DFT results

* AsGaInN [P3m1]: SevenNet-l3i5 (machine-learned potential) (remark: without LO-TO splitting) ω_max(Γ) 399 cm-1
* ordered Mg0.5Zn0.5O [Cm], +0.75% [100] uniaxial strain: PBE longest O bond length in the first coordination shell 2.026 Å, avg. transverse strain εT -0.240 %
* AsEuISr [R3m]: HSEsol maximum site-projected spin moment 6.731 Bohr magnetons
* Si11Sn [Cm], -0.75% [001] uniaxial strain: GFN1-xTB (tight binding) (remark: doubtful) CBM effective mass 0.40 mₑ
* GeMgN4SiSn [Cm], ε_biax = +2% in the (001) plane, all other strains zero: r²SCAN E(ε) − E(0) 8.561 meV/atom, average in-plane stress (tensile positive) 5.553 GPa
* BiBr2GeK [P-6m2], under 1.5 GPa: PBE density of states N(E) averaged over approximately EF ± 0.2 eV 1.052 states/eV per atom
* CuKO4Sc2 [C2/m], under 2 GPa: PBE atomic volume 13.6 Å3/atom
* Fe3Mo3Sn2 [Amm2], -2.4% [001] uniaxial strain: PBEsol cell length a 4.493 Å, b 5.561 Å, c-axis lattice parameter 9.629 Å, mass density 9.564 g/cc, mean nearest-neighbour distance 2.583 Å, minimum distance from Sn to its nearest neighbors 2.700 Å